Simulation summary

r2SCAN+rVV10 predicts that Cu(111) on LaInO3(010) (orthorhombic perovskite type) has an interfacial distance of 1.80 angstrom. r2SCAN+rVV10 gives Cu3Au(111) on YVO4(110) (zircon type) an interfacial distance of 2.06 angstrom. r2SCAN+rVV10 gives Pd(111) on Si3N4(10−10) (α-silicon nitride structure) an interfacial distance of 1.89 angstrom. r2SCAN+rVV10 predicts that Co(0001) on MgTiO3(10−14) (ilmenite structure) has an interfacial distance of 1.44 angstrom. r2SCAN+rVV10 predicts that CuAu(101) on MoO3(100) (molybdite structure) has an interfacial distance of 2.12 angstrom. r2SCAN+rVV10 predicts that Pd(111) on Ga2O3(0001) (corundum structure) has an interfacial distance of 2.04 angstrom. r2SCAN+rVV10 predicts that Co(0001) on TaSi2(11−21) (C40 type) has an interfacial distance of 1.83 angstrom. r2SCAN+rVV10 predicts that Ru(0001) on PbF2(111) (fluorite type) has an interfacial distance of 2.21 angstrom.